RPBE run on Ba13W10O39 [R-3m], (0001) surface (remark: on the first side of (0001), next to Ba and O) finished: dissociative adsorption barrier of gas-phase H2 (RPBE) = 2.47 eV, RPBE energy of the H2 dissociation transition state relative to the gas-phase molecule and clean surface = 2.47 eV
r2SCAN+rVV10 run on trigonal N2PoZr2 [P-3m1] finished: ΔEf = -1.57 eV per atom
DFT (r2SCAN) run on tetragonal GeOs5Ti4 [P4/m], (211) face finished: surface formation energy = 2.82 J/m^2
r2SCAN+rVV10 run on cubic IrTe3 [Im-3] finished: ΔEf = -0.02 eV per atom
the study of adsorption in HSE06 (starting from r2SCAN+rVV10's structures) run on tetragonal Al2HgS4 [P-42c], (102) face, slab: large finished: adsorption energy E_ads of CO calculated with the HSE06 hybrid functional = -0.66 eV
r2SCAN+rVV10 run on orthorhombic Se2Si3TeZr3 [Pmmn] finished: ΔEf = -1.11 eV per atom
DFT (r2SCAN) run on GaAlP2 [R3m], (10-11) surface (remark: may be polar) finished: surface formation energy = 1.25 J/m^2
r2SCAN+rVV10 run on tetragonal Au2BiLa5 [I4/mcm] finished: V/N = 31.0 Å^3/atom
r2SCAN+U+rVV10 run on monoclinic Cu4GeO6 [C2] finished: D_calc = 5.15 g/cm³, formation energy with respect to competing phases = 82 meV atom⁻¹
DFT (r2SCAN) run on tetragonal P2S5Si4 [P42/mcm] finished: shear modulus of elasticity = 5 GPa, Young's modulus E = 13 GPa
the study of adsorption in BEEF-vdW (on RPBE's structures) run on tetragonal NbPt3Ti [I4mm], (001) face, slab: large finished: standard deviation of the hydrogen adsorption energy over the BEEF-vdW ensemble = 0.10 eV
DFT (r2SCAN) run on Cs2Th2O5 [C2/m] finished: theoretical smallest valence-to-conduction band separation at the same k-point = 3.81 eV
DFT (r2SCAN) run on monoclinic Ir2O12Y5 [C2/m] finished: max. atomic moment = 0.62 μB, μ_0M_s = 0.00 T, energy by which FM order is favored over the best competing order = -3 meV per magnetic atom
DFT (r2SCAN) run on monoclinic BiNbO4 (bismuth niobate) [Cc] finished: ΔEf = -2.29 eV per atom
DFT-PBEsol run on Pd2RhSbTe2 [Pnma] finished: theoretical band gap = 0.00 eV
DFT (r2SCAN) run on tetragonal Al2GeTa [I4/mmm] finished: shear modulus of elasticity = 73 GPa, Young's modulus E = 187 GPa
DFT (r2SCAN) run on tetragonal HfN2Sr [P4/nmm], neutral nitrogen vacancy defect finished: vacancy-induced Δμ_tot = 0.00 μB
PET-MAD run on monoclinic O12Sc7V [C2/c], (111) face finished: ΔE_ads of undissociated H2 (relaxed and computed with an ML potential) = -0.16 eV
rev-vdW-DF2 run on TiMoTe [P4/nmm], (001) surface finished: E_vac − EF = 3.98 eV
r2SCAN+rVV10 run on trigonal Cl3GaNi12Te20 [P-3m1], metal: Li finished: onset voltage of reduction relative to lithium = 2.69 V, Q_red (first step, Li uptake) = 14 mAh/g
r2SCAN+rVV10 run on orthorhombic AgAs2Ba4NaTe2 [Pmmn] finished: ΔEf = -1.42 eV per atom
r2SCAN+rVV10 run on SrAgCuGeS4 [I-4], (001) surface finished: surface formation energy = 0.50 J/m^2
DFT (r2SCAN) run on Hf3TaWSi3N [P6322], (0001) surface finished: surface formation energy = 2.48 J/m^2
DFT (r2SCAN) run on orthorhombic As2La2Pd8Si3 [Cmce] finished: net magnetic moment μ = 0.00 μB per atom